Ge2Si3C5 (P1), Ga_Ge (next to 1 C), 1/8 substitution
functional: vdW-DF3-opt2
density of states within about 0.4 eV of the Fermi level: 0.087 states/eV per atom

calcium scandium platinum phosphide Ca2ScPt7P3 (I-4m2)
functional: optB86b-vdW
density of states within about 0.4 eV of the Fermi level: 0.326 states/eV per atom

L12 Ni3Fe (Pm-3m), Ru substituting for Ni, 1 in 24
functional: HSE06
density of states within about 0.4 eV of the Fermi level: 0.189 states/eV per atom
spin polarisation near the Fermi level: 6.24 %
net spin moment of the cell: 46.88 μB
largest spin moment on one atom: 3.499 μB

L12 AuCu3, Hf_Cu, 1/24 substitution
functional: HISS
density of states within about 0.4 eV of the Fermi level: 0.240 states/eV per atom

Ti4GeSi (P4/mcc), neutral V_Ti, 24-atom host supercell
functional: HSE06
density of states within about 0.4 eV of the Fermi level: 0.576 states/eV per atom

HfSnSe2Te2 (P-3m1), neutral Te_Sn, 24-atom host supercell
functional: rVV10
density of states within about 0.4 eV of the Fermi level: 0.230 states/eV per atom

LaAl (Cmcm), Ga substituting for Al (10-fold site), 1 in 16
functional: HISS
density of states within about 0.4 eV of the Fermi level: 0.443 states/eV per atom

PtZn3 (I4/mmm), Ir substituting for Pt, 1 in 9
functional: r2SCAN
density of states within about 0.4 eV of the Fermi level: 0.225 states/eV per atom

Ta-W compound TaW7 (R-3m), neutral V_W (site 3 of 3), 32-atom host supercell
functional: TM
density of states within about 0.4 eV of the Fermi level: 0.473 states/eV per atom

B6N5P (Pmm2), neutral V_B (site 4 of 4), 48-atom host supercell
functional: PBEsol
density of states within about 0.4 eV of the Fermi level: 0.069 states/eV per atom

La2Zn2CdGa2 (C2/m)
functional: HSE06
density of states within about 0.4 eV of the Fermi level: 0.453 states/eV per atom
energy of mixing from La2Zn3Ga2 and La2Cd3Ga2 in the C2/m structure: -25.06 meV/atom

rocksalt TaC (Fm-3m)
functional: HSE06
density of states within about 0.4 eV of the Fermi level: 0.255 states/eV per atom